Simulation summary

* the aqueous cleavage of the Si-Br bond of Si(SiH3)3-Br (a cluster model of silicon after a halogen's etch) by OH⁻, 1 further explicit water, etchant at 1 mol/L, direct path with no adduct: ωB97M-V/SMD//B3LYP-D4 (remark: this method missed its lab check; the change with temperature is unreliable; rough, as its top isn't a saddle; with so few waters the barrier may be far off) Gibbs energy of activation at 80 °C taken as the largest increase from the reactants or any preceding minimum 36.3 kJ/mol, log10 of the pseudo-first-order Eyring rate constant per bond in s⁻¹ at 80 °C and 1 mol/L etchant 7.5
* aqueous-phase silicon–nitrogen bond hydrolysis assisted by H3PO4 in silicon nitride modeled as the SiF3-NHSi(NH2)3 cluster, with 3 extra explicit water molecules and 1 M etchant, via an associative route: ωB97M-V/SMD//B3LYP-D4 (remark: this method missed its lab check; the change with temperature is unreliable; ωB97M-V's Si-N barriers are far below those from measured etch rates) Gibbs energy of activation at 80 °C taken as the largest increase from the reactants or any preceding minimum 22.1 kJ/mol, log10 of the pseudo-first-order Eyring rate constant per bond in s⁻¹ at 80 °C and 1 mol/L etchant 9.6, Gibbs energy of activation at 160 °C taken as the largest increase from the reactants or any preceding minimum 38.3 kJ/mol, log10 of the pseudo-first-order Eyring rate constant per bond in s⁻¹ at 160 °C and 1 mol/L etchant 8.3
* reaction of the OH⁻ anion with Zr(OH)3–OZr(OH)3 (model compound for ZrO2) that cleaves the Zr–O linkage in water, 1 M etchant, +3 explicit H2O, hydrolytic cleavage: ωB97M-V/SMD//B3LYP-D4 (remark: this method missed its lab check; the change with temperature is unreliable; the metal has fewer neighbors than in many solids, so may react far more easily than its film; the metal may hold too few waters; ωB97M-V's barriers on metals are below measured ones; forms with a further bridge, which can be much lower, were left out) Gibbs energy of activation at 80 °C taken as the largest increase from the reactants or any preceding minimum 48.5 kJ/mol, log10 of the pseudo-first-order Eyring rate constant per bond in s⁻¹ at 80 °C and 1 mol/L etchant 5.7
* reaction of the HF2⁻ anion with Ti(OH)2F–OTi(OH)3 (model compound for TiO2) that cleaves the Ti–O linkage in water, 3 added explicit waters, c(etchant) = 1 mol/L, via initial addition of the new group to the metal: ωB97M-V/SMD//B3LYP-D4 (remark: this method missed its lab check; the change with temperature is unreliable; the metal has fewer neighbors than in many solids, so may react far more easily than its film; the metal may hold too few waters; ωB97M-V's barriers on metals are below measured ones; forms with a further bridge, which can be much lower, were left out) Gibbs energy of activation at 80 °C taken as the largest increase from the reactants or any preceding minimum 55.5 kJ/mol, log10 of the pseudo-first-order Eyring rate constant per bond in s⁻¹ at 80 °C and 1 mol/L etchant 4.7
* aqueous cleavage of the Si-O bond of Si(CH3)2-O in the ring Si(CH3)2O(SiH2O) (a cluster model of a low-k organosilicate) by water (helped by H3PO4), with 3 extra explicit water molecules and 1 M etchant, via an associative route: ωB97M-V/SMD//B3LYP-D4 (remark: this method missed its lab check; the change with temperature is unreliable) Gibbs energy of activation at 80 °C taken as the largest increase from the reactants or any preceding minimum 57.9 kJ/mol, log10 of the pseudo-first-order Eyring rate constant per bond in s⁻¹ at 80 °C and 1 mol/L etchant 4.3, Gibbs energy of activation at 160 °C taken as the largest increase from the reactants or any preceding minimum 74.1 kJ/mol, log10 of the pseudo-first-order Eyring rate constant per bond in s⁻¹ at 160 °C and 1 mol/L etchant 4.0
* aqueous cleavage of the Si-O bond of SiF-O at a corner of the cube Si8O12, whose other corners bear H (a cluster model of SiO2) by H3PO4, with 3 extra explicit water molecules and 1 M etchant, via an associative route: ωB97M-V/SMD//B3LYP-D4 (remark: this method missed its lab check; the change with temperature is unreliable) Gibbs energy of activation at 80 °C taken as the largest increase from the reactants or any preceding minimum 88.1 kJ/mol, log10 of the pseudo-first-order Eyring rate constant per bond in s⁻¹ at 80 °C and 1 mol/L etchant -0.2, Gibbs energy of activation at 160 °C taken as the largest increase from the reactants or any preceding minimum 106.4 kJ/mol, log10 of the pseudo-first-order Eyring rate constant per bond in s⁻¹ at 160 °C and 1 mol/L etchant 0.1